DFT results

amorphous TiO2 surface with an OH density of 4.1 nm⁻², reaction Ru(tmm)(CO)3 → Ru(tmm)(CO)2* + CO (Ru(tmm)(CO)3 = tricarbonyl(trimethylenemethane)ruthenium) at a full inhibitor layer of butanethiol (bound by BuSH + OH* → C4H9S* + H2O; 2.7 per nm²), 1.46 nm² surface unit cell by r2SCAN+rVV10 (remark: one patch of a glass that a learned potential made) => reacting Ru-O distance at the transition state 2.65 Å, reacting Ru-C distance at the transition state 2.80 Å
wz-CoO(0001) with 5.7 bridging OH nm⁻², as a model of the native oxide on cobalt, reaction [C2H3O2]* + Ru(tmm)(CO)3 → [C2H3O2]Ru(tmm)(CO)2* + CO (Ru(tmm)(CO)3 = tricarbonyl(trimethylenemethane)ruthenium) at a full inhibitor layer of acetic acid (bound by AcOH + OH* → C2H3O2* + H2O; 5.7 per nm²), 1.40 nm² surface unit cell by r2SCAN+rVV10 (remark: an unconfirmed saddle) => reacting Ru-O distance at the transition state 2.75 Å, reacting Ru-C distance at the transition state 2.76 Å
methylated amorphous SiO2 (a model of SiOCH), with 2.8 Si-CH3 and 1.4 OH per nm², reaction [CH3O3S]* + Ru(tmm)(CO)3 → [CH3O3S]Ru(tmm)(CO)2* + CO (Ru(tmm)(CO)3 = tricarbonyl(trimethylenemethane)ruthenium) at a full inhibitor layer of methanesulfonic acid (bound by MeSO3H + OH* → CH3SO3* + H2O; 0.7 per nm²), 1.45 nm² cell by r2SCAN+rVV10 (remark: an unconfirmed saddle; one patch of a glass that a learned potential made; the slab may have a lower form) => reacting Ru-O distance at the transition state 2.81 Å, reacting Ru-C distance at the transition state 2.83 Å
clean TiN(100), reaction [CH3O]* + Ru(EtCp)2 → EtCp* + [CH3O]Ru(EtCp) (Ru(EtCp)2 = bis(ethylcyclopentadienyl)ruthenium) at a full inhibitor layer of trimethoxy(propyl)silane (bound by Si(nPr)(OMe)3 → SiC5H13O2* + CH3O*; 1.7 per nm²), less one molecule per cell,, 1.78 nm² surface unit cell by r2SCAN+rVV10 (remark: an unconfirmed saddle; its electronic state is in doubt) => reacting Ru-O distance at the transition state 3.01 Å, reacting C-Ti distance at the transition state 2.66 Å, d(Ru–C)_TS, shortest of 5 reacting pairs 2.16 Å, reacting Ru-C distance at the transition state, longest of 5 3.11 Å